Calculated properties

- Cl4Cs2F2Ge [I4/mmm]: DFT (LDA) (remark: doubtful: it includes the strain energy of another functional's geometry) E_form -2.1 eV/atom
- AgAu2In2Ni [P-4m2]: DFT (r2SCAN) E_form 0.0 eV/atom
- Ti2HfMo2 [R-3m]: DFT-PBEsol E_form -0.1 eV/atom
- Hg2Zn6S5Se3 [P3m1]: DFT-PBEsol E_form -0.6 eV/atom
- AlAs4GaMgSn [I-4]: DFT-PBEsol E_form -0.3 eV/atom
- CuMg4Rh [I422]: DFT (r2SCAN) E_form -0.3 eV/atom
- BaSn2 [P6_3/mmc]: DFT (r2SCAN) E_form -0.7 eV/atom
- ZrSiSb2 [Amm2]: DFT-PBEsol E_form -0.5 eV/atom